| Formula | Space group | Case | Functional | Magnetization M [Bohr magnetons per atom] | measured |
|---|---|---|---|---|---|
| VAsCl | P3m1 | +1% biaxial strain in the (0001) plane | PBE+D3(BJ) | 0.06 | - |
| Fe3Si (triiron silicide) | Pm-3m | - | r2SCAN meta-GGA | 1.88 | Fe3Si (D0_3 (AlFe3 type), Fm-3m): saturation moment per atom 1.21 μB (6.5 K) |